| crystal | symmetry | theory | result |
|---|---|---|---|
| CaBi2S4 | Pnma | r2SCAN+rVV10 | electron effective mass m* 0.65 m_0 |
| Rh2Zn3Sn2 | P63/mmc, #194 | r2SCAN | shortest Rh–Zn distance 2.46 Å; Zn–Zn nearest-neighbor distance 2.54 Å; shortest Rh–Sn distance 2.71 Å |
| C10H18N2O3 | P21, #4 | r2SCAN+rVV10 | ρ 1.33 g/cm³ |
| Zr2Ni2Ga | Immm, #71 | r2SCAN | bare plasma frequency ω_pl 3.87 eV; rms Fermi velocity ⟨v_F²⟩^(1/2) 3.63 ×10⁵ m/s; resistivity–mean free path product (ρλ) 12.7 ×10⁻¹⁶ Ω m²; minimum plasma frequency 3.13 eV; plasma frequency along the direction where it is highest 4.66 eV; ρλ product along the best axis 9.58 ×10⁻¹⁶ Ω m² |